Computed values

crystal  space group  functional  result
Au4La2MgSi3  P-4m2  DFT (r2SCAN)  spectral reflectance R(λ) at 450 nm 51 %; spectral reflectance R(λ) at 550 nm 50 %; spectral reflectance R(λ) at 633 nm 47 %; spectral reflectance R(λ) at 650 nm 47 %
AgGa2GeSr  Imm2  DFT (r2SCAN)  bare plasma frequency ωpl 4.48 eV; Fermi velocity vF (rms) 8.35 ×10⁵ m/s; ρλ 21.6 ×10⁻¹⁶ Ω m²; smallest intraband plasma frequency 3.59 eV; maximum Drude plasma frequency 5.21 eV; ρ × λ (best axis) 16.3 ×10⁻¹⁶ Ω m²
Ca2ScZrAs4  P2/m  DFT (r2SCAN)  interband ε2 at 3 eV 5.2; interband ε2 at 5 eV 10
Au5Y  P-62m  DFT (r2SCAN)  spectral reflectance R(λ) at 450 nm 38 %; spectral reflectance R(λ) at 550 nm 53 %; spectral reflectance R(λ) at 633 nm 56 %; spectral reflectance R(λ) at 650 nm 57 %